DFT results

At the r2SCAN+rVV10 level, CsTbTeCl2 (space group P4/mbm) shows a CBM effective mass of 0.47 m_0.
At the DFT (r2SCAN) level, kyawthuite (bismuth antimonate) shows a CBM effective mass of 0.80 m_0.
According to r2SCAN+rVV10, without spin-orbit coupling, over all directions, GeSi2O6 (space group C2/c) has a CBM effective mass of 0.55 m_0.
At the r2SCAN, without spin-orbit coupling, over all directions level, MgZnO2 (space group Pna2_1) shows a CBM effective mass of 0.32 m_0.
According to HSE06 with spin-orbit coupling where it matters, over all directions, h-BN-type magnesium oxide has a CBM effective mass of 0.38 m_0.
According to HSE06 with spin-orbit coupling where it matters, Zn2Be3Ge2Si3N10 (space group Pmc2_1) (carriers: electrons) has a CBM effective mass of 0.44 m_0.
According to r2SCAN, without spin-orbit coupling, over all directions, 2H-silicon carbide has a CBM effective mass of 0.36 m_0. In experiments on SiC (alpha, wurtzite, P63mc), the electron mass is 0.6 m_e (300 K).
According to r2SCAN+rVV10, Li6MgTe4 (space group Cmcm) has a CBM effective mass of 0.37 m_0.
At the HSE06 with spin-orbit coupling where it matters, over all directions level, PbAs2O6 (space group P6_3/mcm) shows a CBM effective mass of 0.38 m_0.
According to r2SCAN+rVV10, K2Ba3Hf2O5ClF5 (space group P4/nmm) has a CBM effective mass of 0.55 m_0.
According to r2SCAN, without spin-orbit coupling, ZnBeGe2N4 (space group Pmn2_1) has a CBM effective mass of 0.27 m_0.
According to r2SCAN, without spin-orbit coupling, over all directions, LiZnBeAlS4 (space group Pc) has a CBM effective mass of 0.33 m_0.
At the r2SCAN+rVV10, without spin-orbit coupling, over all directions level, Li2TiSnO2(AsO4)2 (space group P2_1/m) shows a CBM effective mass of 9.29 m_0.
According to r2SCAN+rVV10, without spin-orbit coupling, over all directions, AsS3 (space group R-3c) has a CBM effective mass of 1.25 m_0.
At the r2SCAN+rVV10 level, weberite-type La3TaO7 (space group Cmcm) shows a CBM effective mass of 1.87 m_0.
At the HSE06 with spin-orbit coupling where it matters, over all directions level, Ba2(SO4)2·H2O (space group P3_1) (carriers: electrons) shows a CBM effective mass of 0.59 m_0.